First-principles data

compound, space group, method, formation energy per atom [eV atom⁻¹]
Li3Ag3Sn2, Pmm2, PBE, -0.26
AlB3As4, C2/m, PBE+D3(BJ), 0.23
KCr2F7, Cmmm, PBE+U, -2.97
PbSnS2, Pmm2, PW91, -0.63